Simulation summary

formula & space group & system & functional & remark & result \\
\hline
SrPdSb & I41md & (100) surface, 9.0 Å film & DFT (LDA) & - & average DOS within approximately ±0.2 eV of the Fermi level 0.642 states/eV per atom \\
NbNiSi & P4/nmm & - & DFT-r2SCAN & - & average DOS within approximately ±0.2 eV of the Fermi level 0.776 states/eV per atom \\
Ti₆Ni₇(10-11) slab & R-3m & d_slab = 4.0 Å & DFT-PBEsol & - & surface formation energy 2.6 J/m^2 \\
Hf₄ZnInC₂ & P-6m2 & - & DFT-PBEsol & - & average DOS within approximately ±0.2 eV of the Fermi level 0.548 states/eV per atom; Hill-averaged shear modulus GH 74.33 GPa; isotropic Young's modulus in the Voigt–Reuss–Hill (VRH) scheme 188.5 GPa; second-order elastic constant C11 281.7 GPa; second-order elastic constant C12 84.49 GPa; second-order elastic constant C13 65.21 GPa \\
Ge₂ZnO₂BrCl & P-1 & - & rev-vdW-DF2 & - & average volume per atom 18 Å^3/atom \\
Ni2AuSn4 & R-3m & Cd substituting for Au, 1 in 4 & DFT-r2SCAN & - & average DOS within approximately ±0.4 eV of the Fermi level 0.367 states/eV per atom \\
Y₅InSe₄(110) slab & I4/m & d_slab = 12.9 Å & DFT-PBEsol & - & surface formation energy 0.8 J/m^2 \\
CeIr₂Sn₂(100) slab & P4/nmm & d_slab = 6.6 Å & PBEsol+SOC & doubtful & surface formation energy 1.3 J/m^2 \\
Ru₂Ni₃Cu₂ & R-3m & Au atom occupying a Ni lattice site (next to 12 Ni), 8.33% Au-doped & DFT-PBEsol & - & average DOS within approximately ±0.4 eV of the Fermi level 1.200 states/eV per atom; spin polarization near the Fermi level -31.66 %; M_tot per cell 5.112 Bohr magnetons; maximum spin magnetic moment on a single atom 0.570 Bohr magnetons \\
1T-CrSe₂ & - & - & mTASK & - & net magnetic moment μ 0.8 μB/atom \\
La₅Pd₅Zn₂ & C2/m & - & HSEsol & - & average DOS within approximately ±0.4 eV of the Fermi level 0.517 states/eV per atom \\
CaGe₂P₂ & R-3m & 2D form, 2-layer & rVV10 & - & ionization potential 4.1 eV \\